First-principles data

When rhombohedral InGa4N2As3 (R3m) is calculated with PBEsol, the atomic volume is 18.8 Å³/atom.
When Mg substituting for Ge in half-Heusler TiPtGe (F-43m) (1 in 8) is calculated with HSE06, the calculated largest eigenvalue gap in the neighborhood of the Fermi level is 0.725 eV, the calculated E_LUMO − E_HOMO is 0.000 eV, the total spin magnetic moment of the cell is 2 Bohr magnetons and the maximum local spin moment is 0.670 Bohr magnetons.
We ran PET-OMAD-S (machine-learned potential) on the rhombohedral AlNbC2(10-10) surface (R-3m) (9.0 Å thick film) and found that its specific surface energy is 3.24 J/m².
When Ga at the Sn position (8-fold site) in monoclinic Ni6Cu4Sn3Bi (Cm) (1 in every 9 substituted) is calculated with r2SCAN, the substitution energy is -0.57 eV.
We ran MS1 on Ge at the Bi position (8-fold site) in tetragonal CuHf2Bi3 (P-4m2) (1 in every 12 substituted) (remark: doubtful: it includes the strain energy of another functional's geometry) and found that its substitution energy is -0.02 eV.
When the (110) surface of MgTiCuIn (P4mm) (8.5 Å film) is calculated with PBEsol, the calculated energy band gap is 0.00 eV.
We ran LDA on monoclinic Li6VSbO8 (P2) (remark: doubtful) and found that its electron band mass is 2.54 m_e.
We ran LDA on the (010) surface of MgCdSSe (Cm) (10.4 Å film) (remark: doubtful: it includes the strain energy of another functional's geometry) and found that its specific surface energy is 0.50 J/m².
We ran LDA on trigonal Pt2In3 (P-3m1) (remark: doubtful: it includes the strain energy of another functional's geometry) and found that its formation energy is -0.43 eV atom⁻¹.
We ran MEAM (force field) on tetragonal PtCu4 (I4/m) and found that its elastic tensor component C44 is 70.99 GPa, its VRH Poisson's ratio is 0.370, its longitudinal sound velocity vl (polycrystalline) is 4.249 km/s, its polycrystalline transverse sound velocity is 1.931 km/s and its Debye temperature from elastic constants is 279.3 K.
When the hexagonal SrIn5(11-20) surface (P6/mmm) (10.3 Å thick film) is calculated with BLYP, the vacuum work function is 2.93 eV.
When the orthorhombic Ca2MgPAs(010) surface (Cmc21) (7.9 Å thick film) is calculated with PBEsol, the E_vac − E_CBM is 2.25 eV.
When orthorhombic Nb3WMo2 (Imma) is calculated with r2SCAN, the formation energy is -0.10 eV atom⁻¹.
We ran HSE06 on a neutral Cu interstitial in InGa6Sb7 (R3m) (42-atom cell) and found that its calculated largest eigenvalue gap in the neighborhood of the Fermi level is 0.372 eV and its calculated E_LUMO − E_HOMO is 0.000 eV.
When Ba substituting for Cs in CsGdS2 (R-3m) (1 in 7) is calculated with r2SCAN, the calculated largest eigenvalue gap in the neighborhood of the Fermi level is 2.047 eV and the calculated E_LUMO − E_HOMO is 0.000 eV.
We ran PET-MAD-S 1.6 (machine-learned potential) on monoclinic ZnGa2Se2S2 (Pm) (remark: doubtful: it includes the strain energy of another functional's geometry) and found that its formation energy is -0.70 eV atom⁻¹.
When orthorhombic Sn4Zn4Te3Se5 (Cmm2) is calculated with LDA (remark: doubtful), the N(E) within ~0.4 eV of EF is 0.112 states/eV per atom.
When a neutral Te vacancy in monoclinic CoTeBr (Cm) (36-atom simulation cell) is calculated with MS1, the total spin magnetic moment of the cell is 4 Bohr magnetons and the maximum local spin moment is 1.549 Bohr magnetons.
We ran HSE06 on Ta4V4FeCo3 (P422) and found that its formation energy is 0.17 eV atom⁻¹.
When the tetragonal Ta4W5Mo(110) surface (P4/mmm) (4.5 Å thick film) is calculated with HSE06, the calculated energy band gap is 0.00 eV.
When a neutral interstitial N atom in tetragonal Mg2FeO4 (I41/amd) (28-atom simulation cell) is calculated with v2-sregTM, the N(E) within ~0.4 eV of EF is 0.227 states/eV per atom, the spin polarization near the Fermi level is 44.66 %, the total spin magnetic moment of the cell is 18.6 Bohr magnetons and the maximum local spin moment is 3.914 Bohr magnetons.
We ran BEEF-vdW on the (100) surface of LaZnRhGe2 (I-4m2) (4.2 Å film) (remark: doubtful: it includes the strain energy of another functional's geometry) and found that its specific surface energy is 1.10 J/m².
When the (110) surface of Sc8C2N3 (C2/m) (5.5 Å film) is calculated with HSE06 (remark: doubtful: it includes the strain energy of another functional's geometry), the specific surface energy is 1.69 J/m².
We ran PBEsol on a thin film exposing the (110) face of YSc2Cu (slab thickness of about 8 Å, surface indexed in the ordered cell) and found that its N(E) within ~0.2 eV of EF is 1.425 states/eV per atom.